Simulation summary

CuAl in C2/m, #12, Al_Cu-V_Cu pair, lattice parameter β = 125 deg by DFT (PBEsol) (remark: not checked against measurements) → binding energy Eb for Cu vacancy and Al on Cu's site (energy released on pairing) 0.11 eV
pristine Cu(111), reaction pyrrole → NC4H4* + H* (by N-H scission), surface cell area 0.88 nm², p = 10 Pa by transition-state theory on r2SCAN+rVV10 (remark: this method missed its lab check on sticking probabilities) → Arrhenius activation energy at 250 °C, relative to the adsorbed state 0.92 eV, log10 of the first-order pre-exponential factor for reaction of the adsorbed species in s⁻¹ at 250 °C 12.6, log10 of the forward rate constant from the adsorbed state (s⁻¹) at 250 °C 3.8, log10(k_rev/s⁻¹) at 250 °C 3.4, decadic logarithm of the reaction probability per incident molecule at 250 °C -4.5
the reaction Mo(N(CH3)2)3* → Mo(N(CH3)2)2* + N(CH3)2* on Si-terminated Mo3Si(110) by harmonic transition-state theory on rev-vdW-DF2 (remark: this method missed its lab check on barriers) → decadic logarithm of the forward rate coefficient in s⁻¹ at 200 °C 8.9, decadic logarithm of the forward rate coefficient in s⁻¹ at 300 °C 9.7, decadic logarithm of the forward rate coefficient in s⁻¹ at 400 °C 10.2, log10 of the reverse rate coefficient in s⁻¹ per surface site at 300 °C, for unit coverages of the reacting species 5.3
the reaction CH3N(CH)CH3* → CH3N(C)CH3* + H* on Al/Rh-terminated RhAl(110) by RPBE//rev-vdW-DF2 → forward barrier Ea,fwd, referenced to the adsorbed reactant 0.60 eV